First-principles data

PBEsol predicts that rutile-phase TiO2 containing 1 Ga and 1 V in place of Ti atoms per 16 formula units (lowest arrangement found, stress-free, space group Cm, the ideal rutile cell's axes a ≤ b) (remark: not checked against measurements; the cell is polar, so this may be a frozen ferroelectric's response; undoped rutile TiO2 comes out much too soft; includes local shifts around the defects) has a polarization P from ionic displacements and formal charges of 9.5 μC cm⁻².
LDA gives CaTiO3 (perovskite, 8 f.u.) with Na-for-Ca substitution (×2) and O vacancy (×1) (lowest arrangement found, stress-free, space group P1, pseudocubic axes a ≤ b ≤ c) (remark: not checked against measurements; the perovskite cell's tilts and polarity may come from its cation order; the cell is polar, so this may be a frozen ferroelectric's response; includes local shifts around the defects) a polarization P from ionic displacements and formal charges of 11.7 μC cm⁻².
LDA predicts that perovskite CaTiO3 with 2 Bi for Ca and 1 Ca vacancy in 8 formula units (lowest arrangement found, stress-free, space group Pm, pseudocubic axes a ≤ b ≤ c) (remark: not checked against measurements; the perovskite cell's tilts and polarity may come from its cation order; the cell is polar, so this may be a frozen ferroelectric's response; includes local shifts around the defects) has a polarization P from ionic displacements and formal charges of 13.1 μC cm⁻².